First-principles data

formula & symmetry & method & lowest zone-centre optic mode frequency (negative when imaginary) [cm-1] \\
\hline
ordered GaP0.25As0.75 & P-4m2 & GGA-PBEsol & 67.89 \\